PET-OMat-S+D3(BJ) (machine-learned potential) predicts that ordered Rb₀.₅K₀.₅SbS₂ (space group C2, No. 5) has a lowest optical phonon at the zone centre (negative if imaginary) of 43.66 cm⁻¹. DFT (PBEsol) predicts that InTaO4 (space group Cmmm) (on the lattice of GaTaO4) has a lowest optical phonon at the zone centre (negative if imaginary) of -142.7 cm⁻¹.